HSE06 on r²SCAN geometries run on amorphous InGaZnO4 of low density (5.24 g/cm³), O atom (bonded to 1 In, 1 Ga and 1 Zn; 2.87 Å from the defect) at interstitial H (charge -1; as H on metal; nearest metals Ga at 1.6 Å, Ga at 1.8 Å, Ga at 2.6 Å, Zn at 2.7 Å and Zn at 3.4 Å) (remark: such values missed their lab check; a learned potential made the glass; usually not the lowest form at this charge) finished: NQCC C_Q for ¹⁷O = 4.29 MHz
rev-vdW-DF2 run on clean Ru(0001), band of the antisymmetric C-H stretch of CH3 bonded to C (2 modes per cell) at the reacting site before the step Et* + H* → C2H6 (earlier: C2H6 dissociates at a bond to H), cell area 1.0 nm² (remark: not checked against measurements) finished: IR band intensity per simulation cell (electric field along the surface normal) = 3.7 km/mol
DD-r²SCAN run on wurtzite GaN, Li_i defect, energetically preferred configuration in each charge state (remark: not checked against measurements) finished: lowest principal value of the elastic dipole tensor for q = +1, E_F = E_VBM (positive = expansive) = 4.0 eV, intermediate principal value of the elastic dipole tensor (positive = expansive) for charge state +1, Fermi level at the VBM = 7.4 eV, highest elastic dipole principal value for the defect with charge +1, Fermi level at the top of the valence band (expansion positive) = 7.4 eV
PBE0-D3(BJ) run on gas-phase reaction Ag(Me-amd) + H2O → Ag(OH) + HMe-amd, Me-amd: N,N'-dimethylacetamidinato (remark: not checked against measurements; the saddle lies below the separated products; the reactants first form a complex; the barrier from the reactants' complex may be much higher) finished: apparent enthalpy barrier of the single step at 298 K, relative to infinitely separated reactants = -69.4 kJ mol⁻¹, activation entropy at 298 K and 1 bar for a single step, relative to separated reactants = -159 J/(mol K)
HSE06 at r²SCAN's lattice run on α-quartz SiO2 (P3221), Ga on Si's site next to N on O's site, charge -1, C1 symmetry, local vibrational mode: the only one, mainly a stretch of Si-N, in a phonon gap (remark: its lab check passed, but had no case like this) finished: vibrational frequency in the harmonic approximation = 1004 cm^-1
r2SCAN meta-GGA run on H at the Σ3 (112)[1-10] symmetric tilt grain boundary of bcc Mo, lowest-energy interstitial site, one solute atom per 0.73 nm² (remark: this method missed its lab check) finished: solute segregation energy, referenced to an interstitial site in bulk Mo (negative values favour segregation) = -0.56 eV
rev-vdW-DF2 run on Pt3I8 (P41212) (remark: not checked against measurements) finished: Gibbs free energy of formation at 200 °C from solid Pt and I2 gas at 1 bar (harmonic approximation) = -0.118 eV atom⁻¹, Gibbs free energy of formation at 300 °C from solid Pt and I2 gas at 1 bar (harmonic approximation) = -0.061 eV atom⁻¹, Gibbs free energy of formation at 400 °C from solid Pt and I2 gas at 1 bar (harmonic approximation) = -0.005 eV atom⁻¹
RPBE//r²SCAN+rVV10 run on a-Si3N4 surface at coverages of 4.3 nm⁻² for NH2 and 4.3 nm⁻² for NH, etch step (*N)2(*NH)Si(NH2) + H2O(g) → (*N)2(*NH)Si(OH) + NH3(g) (H2O replacing NH2), at the Si atom initially coordinated to four N atoms at 1.71, 1.71, 1.81 and 1.85 Å, breaking the 1.71 Å bond, 1.16 nm² supercell (remark: not checked against measurements; its edge-sharing tetrahedra may be unusually reactive; one patch of a glass that a learned potential made; one site of one small amorphous model; other bonds change too; the surface is metastable, as it has a lower form) finished: ΣE(isolated products) − ΣE(isolated reactants) = -0.75 eV, final-state energy relative to the separated reactants (products still adsorbed) = -0.92 eV